First-principles data

gaseous CoMe(CO)2 (name: dicarbonyl(methyl)cobalt) was studied in binary-encounter-Bethe (BEB) theory on Hartree-Fock orbitals with an ωB97M-V threshold (remark: not checked against measurements; its ionization threshold is unsure; Hartree-Fock's electronic state may differ from DFT's), where its total electron-impact ionization cross section at 10 eV equals 0.174 Å², its total electron-impact ionization cross section at 12 eV equals 0.554 Å², its total electron-impact ionization cross section at 15 eV equals 1.27 Å², its total electron-impact ionization cross section at 20 eV equals 2.93 Å², its total electron-impact ionization cross section at 30 eV equals 6.16 Å² and its total electron-impact ionization cross section at 50 eV equals 9.33 Å².
gaseous SiClI (name: chloroiodosilylene) was studied in binary-encounter-Bethe (BEB) theory on Hartree-Fock orbitals with an ωB97M-V threshold (remark: not checked against measurements), where its total electron-impact ionization cross section at 10 eV equals 0.142 Å², its total electron-impact ionization cross section at 12 eV equals 1.11 Å², its total electron-impact ionization cross section at 15 eV equals 3.03 Å², its total electron-impact ionization cross section at 20 eV equals 6.06 Å², its total electron-impact ionization cross section at 30 eV equals 9.51 Å² and its total electron-impact ionization cross section at 50 eV equals 11.6 Å².
Within binary-encounter-Bethe (BEB) theory on Hartree-Fock orbitals with an ωB97M-V threshold, gaseous IMe (name: 1,3-dimethylimidazol-2-ylidene) (remark: not checked against measurements) is found to have a total electron-impact ionization cross section at 10 eV of 0.403 Å², a total electron-impact ionization cross section at 12 eV of 1.19 Å², a total electron-impact ionization cross section at 15 eV of 2.41 Å², a total electron-impact ionization cross section at 20 eV of 5.24 Å², a total electron-impact ionization cross section at 30 eV of 9.90 Å² and a total electron-impact ionization cross section at 50 eV of 14.0 Å².
Within binary-encounter-Bethe (BEB) theory on Hartree-Fock orbitals with an ωB97M-V threshold, gaseous SiI(NMe2) (name: (dimethylamido)iodosilicon) (remark: not checked against measurements) is found to have a total electron-impact ionization cross section at 10 eV of 0.438 Å², a total electron-impact ionization cross section at 12 eV of 1.86 Å², a total electron-impact ionization cross section at 15 eV of 4.08 Å², a total electron-impact ionization cross section at 20 eV of 7.71 Å², a total electron-impact ionization cross section at 30 eV of 12.5 Å² and a total electron-impact ionization cross section at 50 eV of 15.7 Å².
Within binary-encounter-Bethe (BEB) theory on Hartree-Fock orbitals with an ωB97M-V threshold, gaseous TiF2(NH2) (name: amidodifluorotitanium) (remark: not checked against measurements; Hartree-Fock's electronic state may differ from DFT's) is found to have a total electron-impact ionization cross section at 10 eV of 0.132 Å², a total electron-impact ionization cross section at 12 eV of 0.329 Å², a total electron-impact ionization cross section at 15 eV of 0.739 Å², a total electron-impact ionization cross section at 20 eV of 1.88 Å², a total electron-impact ionization cross section at 30 eV of 4.11 Å² and a total electron-impact ionization cross section at 50 eV of 6.29 Å².
Within binary-encounter-Bethe (BEB) theory on Hartree-Fock orbitals with an ωB97M-V threshold, gaseous GaI (name: gallium monoiodide) (remark: not checked against measurements) is found to have a total electron-impact ionization cross section at 10 eV of 0.242 Å², a total electron-impact ionization cross section at 12 eV of 1.56 Å², a total electron-impact ionization cross section at 15 eV of 3.37 Å², a total electron-impact ionization cross section at 20 eV of 5.66 Å², a total electron-impact ionization cross section at 30 eV of 7.93 Å² and a total electron-impact ionization cross section at 50 eV of 9.05 Å².
Within binary-encounter-Bethe (BEB) theory on Hartree-Fock orbitals with an ωB97M-V threshold, gaseous Ga(iPr)3 (name: triisopropylgallium) (remark: not checked against measurements) is found to have a total electron-impact ionization cross section at 10 eV of 0.643 Å², a total electron-impact ionization cross section at 12 eV of 1.38 Å², a total electron-impact ionization cross section at 15 eV of 3.63 Å², a total electron-impact ionization cross section at 20 eV of 9.77 Å², a total electron-impact ionization cross section at 30 eV of 18.8 Å² and a total electron-impact ionization cross section at 50 eV of 26.4 Å².
Within binary-encounter-Bethe (BEB) theory on Hartree-Fock orbitals with an ωB97M-V threshold, gaseous SnMe3(acac) (name: (acetylacetonato)trimethyltin) (remark: not checked against measurements) is found to have a total electron-impact ionization cross section at 10 eV of 0.319 Å², a total electron-impact ionization cross section at 12 eV of 1.16 Å², a total electron-impact ionization cross section at 15 eV of 3.00 Å², a total electron-impact ionization cross section at 20 eV of 8.62 Å², a total electron-impact ionization cross section at 30 eV of 17.1 Å² and a total electron-impact ionization cross section at 50 eV of 24.5 Å².